| crystal | space group | case | theory | remark | result |
|---|---|---|---|---|---|
| MnRh4In3 | P4/mmm | - | r²SCAN+rVV10 | - | V/N 15.7 Å³/atom |
| ScTaN2 | P63/mmc | - | DFT-r2SCAN | - | V/N 10.7 Å³/atom |
| LuBiO4 | P2/c | start: r²SCAN | G₀W₀@r²SCAN | - | lowest direct r2SCAN+G0W0 bandgap 2.10 eV; direct QP gap minus fundamental QP gap (G_0W_0 from r2SCAN) 0.05 eV |
| V5Ge3(001) surface | I4/mcm | - | r²SCAN+rVV10 | - | surface energy γ 2.10 J/m^2 |
| Ta5W | C2/m | - | r²SCAN+rVV10 | - | bulk modulus B 221 GPa |
| VMnGa5(120) surface | Cmmm | - | DFT-r2SCAN | - | surface energy γ 1.25 J/m^2 |
| Tl2BaO2 | R-3m | - | the RPA on parting layers (on PBEsol's orbitals, with r²SCAN+rVV10's spacing and relaxation) | - | RPA exfoliation energy 18.2 meV/Å^2 |
| TaW2B4 | Immm | - | DFT-r2SCAN | with spin-orbit coupling | energy above the convex hull of competing phases 32 meV atom⁻¹ |
| Sr8MgMn15Sb16 | Cm | - | r²SCAN+rVV10 | - | net magnetic moment μ 0.12 μ_B/atom |
| Bi3TeSe6 | P21/m | - | r²SCAN+rVV10 | - | mass density 6.72 g cm⁻³; energy above the convex hull of competing phases 69 meV atom⁻¹; cohesive energy 2.90 eV atom⁻¹; DOS at the Fermi level 0.05 per eV per atom |
| SrMnSbF | P4/nmm | - | r²SCAN+rVV10 | - | bulk modulus B 52 GPa |
| NbRh | P4/mmm | (110) surface | DFT-r2SCAN | - | surface energy γ 2.62 J/m^2 |